Q: What does r2SCAN+rVV10 give for KTlAl2Cl8 (R-3)?
A: The nearest neighbours (Al–Cl) is 2.14 Å, the nearest neighbours (K–Cl) is 3.16 Å and the nearest neighbours (Tl–Cl) is 3.38 Å.

Q: What does r2SCAN+rVV10 shifted to the HSE06 gap give for Cs6Br3ClF2 (C2/m)?
A: The onset of direct absorption at 1 per μm is 5.67 eV, the calculated onset above band gap is 0.07 eV, the onset of direct absorption at 10 per μm is 6.30 eV, the direct absorption at 589 nm is 0.00 per μm and the efficiency of an ideal solar cell 0.5 μm thick by direct absorption is 0.0 %.

Q: What does r2SCAN+rVV10 give for Fr8CmO6 (No. 2)?
A: The net moment is 6 μB per formula unit and the magnetisation is 0.16 T.

Task: estimate the r2SCAN+U result for NaCuCoO4 (No. 10).
Answer: mean Bader charge (Na) 0.89 e, mean Bader charge (Cu) 1.45 e, mean Bader charge (Co) 1.53 e and mean Bader charge (O) -0.97 e